First-principles data

## TaTiFeO6 (P42nm)
r2SCAN+U results
largest site-resolved magnetic moment: 4.02 μB
μ_0M: 0.00 T
energy of the lowest non-ferromagnetic order relative to the ferromagnetic state: -7 meV per magnetic atom

## Si3O4BrCl3 (C2)
PBE0 results
magnetic moment per atom: 0.00 μB per atom

## Tl3Cs2I5Br2 (P4/mmm)
a fit to the RPA's screening (on r2SCAN's bands) results
inverse screening length: 1.05 Å⁻¹

## tetragonal BiOCl
rev-vdW-DF2 results
calculated density: 7.64 g/cm^3
energy above the convex hull of competing phases: -140 meV per atom
observed: density = 7.72 g/cm³ (bismoclite)